{"formula": "TiBrI2", "sg": "Amm2, No. 38", "xc": "M05", "calculated largest energy gap near the Fermi level [eV]": 2.192, "calculated energy of the lowest unoccupied state relative to the highest occupied state [eV]": 2.192}
{"formula": "Cs2K2Mg4Sb3As", "sg": "I4mm", "xc": "HSE06 hybrid DFT", "bulk elastic modulus [GPa]": 18}
{"formula": "Sc5CuS8 (scandium copper sulfide)", "sg": "F-43m, No. 216", "xc": "r2SCAN meta-GGA", "calculated VBM–CBM gap [eV]": 1.25}
{"formula": "In6WO12 (indium tungsten oxide)", "sg": "R-3, No. 148", "case": "N dopant on an O site (NO) (4-fold site), 4.17% N-doped", "xc": "GGA-PBEsol", "remark": "doubtful", "calculated largest energy gap near the Fermi level [eV]": 1.071}
{"formula": "MgScAg10", "sg": "Imm2", "xc": "GGA-PBEsol", "E_form [eV/atom]": -0.12}
{"formula": "Janus SnSSe", "sg": "P3m1", "case": "sheet, 2 layers", "xc": "r²SCAN+D3(BJ)", "remark": "doubtful", "E_vac − E_CBM [eV]": 5.53}
{"formula": "La3Cu2Zn7 intermetallic", "sg": "C2/m, No. 12", "xc": "HSE06 hybrid DFT", "calculated VBM–CBM gap [eV]": 0.00}
{"formula": "Sn2Se3", "sg": "Pnma", "case": "(001) surface, 7.1 Å film", "xc": "r2SCAN meta-GGA", "average distance from each atom to its closest neighbor [Å]": 2.704, "film thickness measured between the outermost atomic centers [Å]": 6.339, "min. internuclear distance [Å]": 2.670}
{"formula": "MnGeCl4", "sg": "C2/m, No. 12", "case": "neutral H at an interstitial site (H(i)), supercell size: 36 atoms", "xc": "MS-PBEl", "net magnetic moment of the simulation cell (spin only) [Bohr magnetons]": 29, "maximum atom-resolved spin moment [Bohr magnetons]": 4.485}
{"formula": "Zr8MoWGe6", "sg": "I-42m", "xc": "PET-OMat-S (machine-learned potential)", "V/N [Å³/atom]": 18.6}
{"formula": "Mg4PdAl intermetallic", "sg": "I422, No. 97", "case": "(100) face, 6.7 Å thick layer", "xc": "HSE06 hybrid DFT", "calculated VBM–CBM gap [eV]": 0.00}
{"formula": "Pt7Cu5 intermetallic", "sg": "C2, No. 5", "case": "Ga dopant on a Pt site (GaPt) (site 3 of 5), substitution level 1/21", "xc": "r²SCAN+rVV10", "remark": "doubtful: it includes the strain energy of another functional's geometry", "ΔE_sub [eV]": -1.24}
{"formula": "Pt7Ni intermetallic", "sg": "Fm-3m, No. 225", "case": "neutral B at an interstitial site (B(i)), supercell size: 32 atoms", "xc": "HISS", "remark": "doubtful: the cells may be in different spin or electronic states, so their differences needn't come from the stated change", "electronic density of states near the Fermi level (within about 0.4 eV) [states/eV per atom]": 0.485, "spin polarization ratio near the Fermi energy [%]": -32.73, "net magnetic moment of the simulation cell (spin only) [Bohr magnetons]": 15.93, "maximum atom-resolved spin moment [Bohr magnetons]": 1.501}
{"formula": "Cu2Al3", "sg": "P-3m1", "case": "Ge substituting for Al (6-fold site), 1 in 18", "xc": "HSE06 hybrid DFT", "ΔE_sub [eV]": 1.04}
{"formula": "InGaAl4As6 (indium gallium aluminum arsenide)", "sg": "P3m1, No. 156", "case": "neutral Al vacancy defect (VAl) (site 4 of 4), supercell size: 48 atoms", "xc": "GGA-PBEsol", "remark": "doubtful: the moment doesn't fit the electron count, so bands are partly filled on this k-mesh", "net magnetic moment of the simulation cell (spin only) [Bohr magnetons]": 0.783, "maximum atom-resolved spin moment [Bohr magnetons]": 0.118}
{"formula": "Pd2AuCu3", "sg": "P4/mmm", "case": "(110) surface, 6.4 Å film", "xc": "SOGGA", "electronic density of states near the Fermi level (within about 0.2 eV) [states/eV per atom]": 0.396}
{"formula": "Ti2Sn3S4Se6", "sg": "Cm, No. 8", "case": "2D form, 1L", "xc": "HISS", "remark": "doubtful", "E_vac − E_CBM [eV]": 5.30}
{"formula": "MnPt3Al2 intermetallic", "sg": "P4/mmm, No. 123", "case": "Ga dopant on a Pt site (GaPt) (next to 8 Al and 4 Pt), substitution level 1/12", "xc": "mBEEF", "remark": "doubtful: it includes the strain energy of another functional's geometry", "ΔE_sub [eV]": 2.33}
{"formula": "PtSbAs", "sg": "P21/c, No. 14", "xc": "BEEF-vdW", "remark": "doubtful: it includes the strain energy of another functional's geometry", "E_form [eV/atom]": -0.38}
{"formula": "Cr4AlTe8 (chromium aluminum telluride)", "sg": "F-43m, No. 216", "xc": "r2SCAN meta-GGA", "V/N [Å³/atom]": 27.9}
{"formula": "corundum-type vanadium(III) oxide", "case": "Mg dopant on a vanadium site (Mg(V)), 25% Mg-doped", "xc": "GGA-PBEsol", "electronic density of states near the Fermi level (within about 0.4 eV) [states/eV per atom]": 0.603, "spin polarization ratio near the Fermi energy [%]": 82.32, "net magnetic moment of the simulation cell (spin only) [Bohr magnetons]": 5, "maximum atom-resolved spin moment [Bohr magnetons]": 1.387}
{"formula": "Hf4InGaN2 (hafnium indium gallium nitride)", "sg": "P-6m2, No. 187", "case": "O dopant on a N site (ON), substitution level 1/8", "xc": "HSE06 hybrid DFT", "electronic density of states near the Fermi level (within about 0.4 eV) [states/eV per atom]": 0.283}
{"formula": "Pt2CoNiGa2 intermetallic", "sg": "P-1, No. 2", "xc": "GGA-PBEsol", "electronic density of states near the Fermi level (within about 0.4 eV) [states/eV per atom]": 0.668, "spin polarization ratio near the Fermi energy [%]": -43.03, "maximum atom-resolved spin moment [Bohr magnetons]": 1.254, "energy relative to the composition-weighted average of PtNiGa and PtCoGa in their C2/m forms [meV atom⁻¹]": 6.196}
{"formula": "Ba2S5O", "sg": "C2, No. 5", "xc": "HSE06 hybrid DFT", "remark": "doubtful: two programs disagree under PBEsol", "c-axis length [Å]": 7.613}